Calculated properties

With DD-PBE0 on r²SCAN geometries, we obtain for an additional Au atom in F-doped silica glass (SiOF) with 7% F (+3 charge state, Fermi level at the middle of the gap, averaged over supercells using the most stable site in each) (remark: not checked against measurements; the glass is a bond-switching model; charge or spin leaves the guest in some cells; an electronic state is unsure; this method may prefer other sites) a dissolution energy with respect to a free Au atom of 8.90 eV.
With r²SCAN+rVV10 on r²SCAN geometries, we obtain for an excess Ti atom in non-crystalline Si3N4 (+3 charge state, Fermi level at the middle of the gap, averaged over supercells using the most stable site in each) (remark: not checked against measurements; a learned potential made the glass; the guest binds to a flaw of the glass in some cells) a formation energy in the Ti-rich limit (bulk Ti reference) of 0.90 eV and a dissolution energy with respect to a free Ti atom of -3.98 eV.
With r²SCAN on r²SCAN+rVV10 geometries, we obtain for one Ne atom in non-crystalline GeSe2 (most stable location in one simulation box, center-to-nearest-atom distance in undisturbed glass: 3.45 Å, shortest contact: Ne···Se 3.50 Å) (remark: not checked against measurements; a learned potential made the glass) an energy of solution from the gas phase (negative if energetically favourable) of -0.04 eV.
Calculations on a B interstitial defect in tetragonal Nb4N3 in I4/mmm, no. 139 (most favorable site, B 6-fold coordinated to Nb, μ_B referenced to B2H6 consumed and H2 formed) with r²SCAN+rVV10 on rescaled r²SCAN geometries (remark: not checked against measurements) yield a solution energy without ZPE correction of -0.71 eV and an E_sol incl. r2SCAN ZPE of -1.03 eV.
With r2SCAN meta-GGA, we obtain for an excess Ge atom in non-crystalline Zr2Al2O7 (+1 charge state, Fermi level at the middle of the gap, averaged over supercells using the most stable site in each) (remark: not checked against measurements; a learned potential made the glass; charge or spin leaves the guest in some cells) a formation energy in the Ge-rich limit (bulk Ge reference) of 2.36 eV and a dissolution energy with respect to a free Ge atom of -1.51 eV.
Calculations on an additional Y atom in phosphosilicate glass (PSG) containing one P atom for every eight Si atoms (charge state 0, averaged over the lowest-energy site in each cell) with r2SCAN meta-GGA (remark: not checked against measurements; the glass is a bond-switching model) yield a formation energy in the Y-rich limit (bulk Y reference) of -2.20 eV and a dissolution energy with respect to a free Y atom of -6.31 eV.
With RPBE on r²SCAN geometries, we obtain for an excess Hf atom in non-crystalline W50Si20N30 (largest interstitial voids as initial sites, relaxed, arithmetic mean over sites) (remark: not checked against measurements; a learned potential made the glass; the glass settled further at some sites) a formation energy in the Hf-rich limit (bulk Hf reference) of -1.41 eV.
Calculations on Cd replacing Ti in hexagonal TiB2 in P6/mmm, no. 191 (chemical-potential range limited by precipitation of the pure elements or by vacancies forming spontaneously, without other compounds as competing phases) with r2SCAN meta-GGA (remark: not checked against measurements; may not be converged with the cell's size) yield a defect formation energy of dissolved Cd, Ti-rich chemical potentials, bulk Cd reference of 6.90 eV and a defect formation energy of dissolved Cd, B-rich chemical potentials, bulk Cd reference of 3.54 eV.
With RPBE on r²SCAN geometries, we obtain for Zr replacing Al in cubic ScAl3 in Pm-3m, no. 221 (remark: not checked against measurements) a heat of solution of zirconium (references: bulk Zr and bulk Al) of 0.98 eV.
With RPBE on r²SCAN geometries, we obtain for a Re interstitial defect in cubic TiN in Fm-3m, no. 225 (remark: not checked against measurements) a Re defect formation energy (reference: elemental bulk Re) of 10.33 eV.
Calculations on Os on Ta's site in Ta2C in P-3m1 with RPBE on r²SCAN geometries (remark: not checked against measurements) yield a heat of solution of osmium (references: bulk Os and bulk Ta) of 1.78 eV.
Calculations on an extra Mg atom in amorphous Na2Si2O5 (charge +2, Fermi level at mid-gap, mean over cells' lowest sites) with PBEsol on r²SCAN geometries (remark: not checked against measurements; a learned potential made the glass) yield a formation energy in the Mg-rich limit (bulk Mg reference) of -2.65 eV and a dissolution energy with respect to a free Mg atom of -4.37 eV.
Calculations on a Sn interstitial defect in tetragonal IrO2 in P42/mnm, no. 136 with r2SCAN meta-GGA (remark: not checked against measurements; it pushes an atom of Ir off its site) yield a Sn defect formation energy (reference: elemental bulk Sn) of 4.08 eV.
With optB86b-vdW on r²SCAN geometries, we obtain for Cr on Ru's site in Ru2Al3 in I4/mmm (rich limits set by the pure elements or spontaneous vacancies, ignoring other compounds) (remark: not checked against measurements) a defect formation energy of dissolved Cr, Ru-rich chemical potentials, bulk Cr reference of 1.54 eV and a defect formation energy of dissolved Cr, Al-rich chemical potentials, bulk Cr reference of -0.13 eV.
Calculations on La replacing Ti in orthorhombic TiSi2 in Cmcm, no. 63 with PBEsol on r²SCAN geometries (remark: not checked against measurements) yield a heat of solution of lanthanum (references: bulk La and bulk Ti) of 3.35 eV.
With optB86b-vdW on r²SCAN geometries, we obtain for Pd replacing Ti in hexagonal AlTi2N in P63/mmc, no. 194 (remark: not checked against measurements) a heat of solution of palladium (references: bulk Pd and bulk Ti) of 2.10 eV.
With PBEsol on r²SCAN geometries, we obtain for Cd replacing Mo in cubic AlMo3 in Pm-3n, no. 223 (remark: not checked against measurements) a heat of solution of cadmium (references: bulk Cd and bulk Mo) of 2.58 eV.
With r²SCAN+rVV10 on r²SCAN geometries, we obtain for an extra In atom in amorphous Ga2O3 (charge +3, Fermi level at mid-gap, mean over cells' lowest sites) (remark: not checked against measurements; a learned potential made the glass) a formation energy in the In-rich limit (bulk In reference) of -2.68 eV and a dissolution energy with respect to a free In atom of -5.33 eV.
Calculations on Pd replacing Ta in hexagonal TaSi2 in P6222, no. 180 with optB86b-vdW on r²SCAN geometries (remark: not checked against measurements) yield a heat of solution of palladium (references: bulk Pd and bulk Ta) of 1.84 eV.
Calculations on an extra germanium atom in amorphous SiO2 with an OH content of one group per six Si atoms (charge state 0, averaged over the lowest-energy site in each cell) with r2SCAN meta-GGA (remark: not checked against measurements; the glass is a bond-switching model) yield a formation energy in the Ge-rich limit (bulk Ge reference) of 1.09 eV and a dissolution energy with respect to a free Ge atom of -2.79 eV.
Calculations on Sb replacing Si in orthorhombic NiSi in Pnma, no. 62 with optB86b-vdW on r²SCAN geometries (remark: not checked against measurements) yield a heat of solution of antimony (references: bulk Sb and bulk Si) of 1.59 eV.
With r2SCAN meta-GGA, we obtain for Ir on Ta's site in Ta2N in P-31m (rich limits set by the pure elements or spontaneous vacancies, ignoring other compounds) (remark: not checked against measurements) a defect formation energy of dissolved Ir, Ta-rich chemical potentials, bulk Ir reference of 2.67 eV and a defect formation energy of dissolved Ir, N-rich chemical potentials, bulk Ir reference of 1.13 eV.
With r²SCAN+rVV10 on r²SCAN geometries, we obtain for an excess Mo atom in non-crystalline GeSe (+2 charge state, Fermi level at the middle of the gap, averaged over supercells using the most stable site in each) (remark: not checked against measurements; a learned potential made the glass) a formation energy in the Mo-rich limit (bulk Mo reference) of 0.69 eV and a dissolution energy with respect to a free Mo atom of -5.30 eV.
With r2SCAN meta-GGA, we obtain for Mn replacing Zr in cubic ZrC in Fm-3m, no. 225 (chemical-potential range limited by precipitation of the pure elements or by vacancies forming spontaneously, without other compounds as competing phases) (remark: not checked against measurements) a defect formation energy of dissolved Mn, Zr-rich chemical potentials, bulk Mn reference of 2.75 eV and a defect formation energy of dissolved Mn, C-rich chemical potentials, bulk Mn reference of 1.61 eV.